Task: estimate the r2SCAN result for Zr3Au2Ga4 in C2/m.
Answer: reflectance at 450 nm 49 %, reflectance at 550 nm 49 %, reflectance at 633 nm 52 % and reflectance at 650 nm 52 %

Q: What does r2SCAN give for PtCrO4 in I41md?
A: The reflectance at 450 nm is 26 %, the reflectance at 550 nm is 27 %, the reflectance at 633 nm is 24 % and the reflectance at 650 nm is 23 %.

Task: estimate the r2SCAN result for Zr$_2$Fe$_3$Ir in R$\bar{3}$m, no. 166.
Answer: reflectance at 450 nm 52 %, reflectance at 550 nm 56 %, reflectance at 633 nm 61 % and reflectance at 650 nm 62 %

Q: What does r2SCAN give for Co$_3$Ni$_2$ in R$\bar{3}$m, no. 166?
A: The reflectance at 450 nm is 63 %, the reflectance at 550 nm is 63 %, the reflectance at 633 nm is 67 % and the reflectance at 650 nm is 68 %.

Q: What does r2SCAN give for YRhGa$_6$ in P4/mmm, no. 123?
A: The reflectance at 450 nm is 57 %, the reflectance at 550 nm is 60 %, the reflectance at 633 nm is 58 % and the reflectance at 650 nm is 58 %.

Task: estimate the r2SCAN result for Ca$_2$Au$_8$Zn$_3$Ga in C222, no. 21.
Answer: reflectance at 450 nm 62 %, reflectance at 550 nm 70 %, reflectance at 633 nm 72 % and reflectance at 650 nm 72 %

Q: What does r2SCAN give for LaMg$_4$Cu in Pmma, no. 51?
A: The reflectance at 450 nm is 66 %, the reflectance at 550 nm is 69 %, the reflectance at 633 nm is 69 % and the reflectance at 650 nm is 69 %.

Q: What does r2SCAN give for CaAg2Zn2 in I4/mmm?
A: The reflectance at 450 nm is 80 %, the reflectance at 550 nm is 83 %, the reflectance at 633 nm is 83 % and the reflectance at 650 nm is 83 %.

Q: What does r2SCAN give for LiRh4In3 in I4/mmm?
A: The reflectance at 450 nm is 53 %, the reflectance at 550 nm is 55 %, the reflectance at 633 nm is 53 % and the reflectance at 650 nm is 53 %.

Task: estimate the r2SCAN result for BaNi2Al2 in P4/nmm.
Answer: reflectance at 450 nm 45 %, reflectance at 550 nm 56 %, reflectance at 633 nm 62 % and reflectance at 650 nm 62 %

Task: estimate the r²SCAN+rVV10 result for Y$_3$InO in Ama2, no. 40.
Answer: reflectance at 450 nm 42 %, reflectance at 550 nm 49 %, reflectance at 633 nm 51 % and reflectance at 650 nm 51 %

Task: estimate the r2SCAN result for La$_4$RuCu in C2/c, no. 15.
Answer: reflectance at 450 nm 47 %, reflectance at 550 nm 51 %, reflectance at 633 nm 50 % and reflectance at 650 nm 50 %